Calculations on an O-vacancy defect close to the Al2O3 (amorphous)/SnO(001) heterointerface (at a depth of 2.7 Å in the SnO from interface 1) with HISS (remark: one site in one model; one charge is only metastable; includes a wider rearrangement of the stack; a lower state of another sort isn't counted; the same calculation in HSE06 missed its lab check) yield an Et − Ev (+2/+1), SnO of 1.19 eV and an Et − Ev (+2/0), SnO of 1.24 eV.